We ran MACE-MPA-0 (machine-learned potential) on TiRu₄Ge₃ in I4/mmm and found that its lowest ω_opt(Γ) (< 0 if imaginary) is 118.0 cm⁻¹. We ran HSE06 on the (100) face of SnTaO₃ in C2 (7.7 Å film) (remark: doubtful: it includes the strain energy of another functional's geometry) and found that its γ_surf is 0.7 J/m2. We ran optB86b-vdW on TiTaNi₂Si₄ in Pmm2 and found that its D(E) averaged from about 0.4 eV below to about 0.4 eV above EF is 0.629 states/eV per atom. When a La_{Y} center in YZrZn₂ in Fm-3m (1 in 8) is calculated with r²SCAN+SOC, the ΔE_sub is 0.7 eV. We ran MACE-MPA-0 (machine-learned potential) on Nb₅In₂ in C2/m and found that its formation energy is 0.0 eV atom⁻¹. We ran HSE06 on the (010) face of TaNbMoP₃ in Amm2 (4.9 Å film) and found that its theoretical electronic band gap is 0.0 eV. When Sr₂NbO₄ in I4/mmm is calculated with PBEsol, the D(E) averaged from about 0.4 eV below to about 0.4 eV above EF is 0.356 states/eV per atom. When the (110) face of Ta₂Nb₂CrN₅ in I4mm (6.5 Å film) is calculated with PBEsol (remark: not the ground state; doubtful: the cell's symmetry or starting geometry may have kept it from a lower structure), the γ_surf is 1.5 J/m2. When the (100) face of TlSe-type TlS (3.8 Å film) is calculated with HSE06, the electron affinity χ is 4.1 eV. When a neutral H interstitial in Ca2LaFeO6 in R-3 (40-atom cell) is calculated with HSE06 (remark: not the ground state), the theoretical widest band gap in the vicinity of the Fermi level is 2.082 eV, the theoretical E_LUMO − E_HOMO is 2.082 eV, the total magnetization of the cell is 13 Bohr magnetons and the largest atomic spin magnetic moment is 3.354 Bohr magnetons. When LaYIrGa in Amm2 is calculated with r2SCAN, the a-axis lattice constant is 4.390 Å, the b is 4.292 Å, the lattice parameter c is 10.29 Å, the crystal density is 8.387 g/cm3, the mean nearest-neighbour distance is 2.745 Å and the minimum distance between any two atoms is 2.604 Å. We ran vdW-DF on the (11-20) face of CaPtP in P-6m2 (10.0 Å film) (remark: doubtful: it includes the strain energy of another functional's geometry) and found that its γ_surf is 1.1 J/m2.